DFT results

Task: estimate the AM05 result for ZrAlNi₆ (space group P4/mmm, No. 123).
Answer: electronic DOS in a window of about ±0.2 eV centered on the Fermi energy 0.801 states/eV per atom